Within rSCAN, Ta2S5 (space group Cmmm) is found to have an electronic density of states near the Fermi level (within about 0.2 eV) of 0.490 states/eV per atom.
Within GGA-PBE, La2AuAgAl6 (space group P4mm) (+1% uniaxial strain along [010]) is found to have an electronic density of states near the Fermi level (within about 0.2 eV) of 0.259 states/eV per atom.
Within LAK, MnPd2Co2 (space group R3m) (biaxial ε∥ = +2.4%, (0001) plane) is found to have an electronic density of states near the Fermi level (within about 0.2 eV) of 0.563 states/eV per atom, a near-EF spin polarization of -54.86 % and a highest spin moment of any atom of 3.783 μ_B.
SnAg2Zn (space group Fm-3m) was studied in MS2, where its electronic density of states near the Fermi level (within about 0.2 eV) equals 0.328 states/eV per atom and its average electron speed at the Fermi level equals 10.85 10⁵ m/s.
Within GGA-PBE, TiHfN2 (space group P3m1) (on the lattice of TiMoN2) is found to have an electronic density of states near the Fermi level (within about 0.2 eV) of 0.853 states/eV per atom and an average electron speed at the Fermi level of 2.785 10⁵ m/s.
GaIr4Ta2Sr2 (space group C2/m) (with the lattice vectors of Sr2Zr2Ir4Ga) was studied in optB88-vdW, where its electronic density of states near the Fermi level (within about 0.2 eV) equals 0.536 states/eV per atom.
Within MS2, CuCsI3 (space group P63/mmc) is found to have an electronic density of states near the Fermi level (within about 0.2 eV) of 0.754 states/eV per atom.
Within GGA-PBEsol, SnNi (space group Pm-3m) is found to have an electronic density of states near the Fermi level (within about 0.2 eV) of 0.553 states/eV per atom, an average electron speed at the Fermi level of 6.078 10⁵ m/s, a C11 of 150.9 GPa, a C12 of 109.4 GPa and a C44 of -0.90 GPa.
Within rev-vdW-DF2, CdSiSe2 (space group P-6m2) is found to have an electronic density of states near the Fermi level (within about 0.2 eV) of 0.253 states/eV per atom.
AlCo2Ta (space group P4/mmm) was studied in r²SCAN, where its electronic density of states near the Fermi level (within about 0.2 eV) equals 0.628 states/eV per atom and its average electron speed at the Fermi level equals 4.177 10⁵ m/s.
MnP-type iron monoarsenide (space group Pnma) was studied in DFT-LDA (remark: doubtful), where its electronic density of states near the Fermi level (within about 0.2 eV) equals 0.321 states/eV per atom.
Within WC, NiPtFeMn (space group Pmmm) (biaxial ε∥ = +3%, (010) plane) (remark: not the ground state) is found to have an electronic density of states near the Fermi level (within about 0.2 eV) of 1.232 states/eV per atom, an average electron speed at the Fermi level of 2.815 10⁵ m/s, a near-EF spin polarization of 30.70 % and a highest spin moment of any atom of 2.617 μ_B.